Q: What does r²SCAN+rVV10 give for As4Se5I2 (#166)?
A: The calculated Kane energy at the minimum direct band gap is 0.09 eV.

Q: What does r²SCAN+rVV10 give for HgTeO3 (Aem2)?
A: The average volume per atom is 14.7 Å3/atom.

Task: estimate the r2SCAN meta-GGA result for AuK2OH (#11).
Answer: average volume per atom 23.1 Å3/atom

Q: What does DFT (PBEsol) give for CdMg2Y (#216)?
A: The net spin moment is 0.00 μB per atom.

Task: estimate the r2SCAN meta-GGA result for Sn8Ir4Mo3 (#164).
Answer: formation energy per atom -0.10 eV per atom

Task: estimate the r²SCAN+rVV10 result for AlS (#160).
Answer: formation energy per atom -1.01 eV per atom

Q: What does r2SCAN meta-GGA give for rhombohedral perovskite NbKO3?
A: The hole effective mass in the heaviest direction is 2.03 mₑ, the splitting between the top two valence bands at the VBM is 0.02 eV, the minimum energy separation to the next conduction band for states near the CBM is 0.00 eV, the minimum energy spacing between the highest and second-highest valence bands near the band edge is 0.02 eV and the n-type Fermi surface complexity factor Nv*K* is 3.6.

Task: estimate the r2SCAN meta-GGA result for GaCs3S3 (#12).
Answer: net spin moment 0.00 μB per atom

Task: estimate the perturbation theory for the dielectric response (r²SCAN) result for CaSc2Se4 (P2/m).
Answer: electronic dielectric constant used for the polaron calculation 6.92

Task: estimate the r²SCAN, of the electrons alone, at long wavelengths result for GaRhNbLi (#216).
Answer: double refraction 0.000 and index of refraction 4.830

Q: What does vdW-DF-cx give for SmSI (#166)?
A: The formation energy per atom is -1.85 eV per atom.

Q: What does r2SCAN meta-GGA give for Pd5HoGe3 (#38) (remark: 4f moments left out)?
A: The net spin moment is 0.00 μB per atom.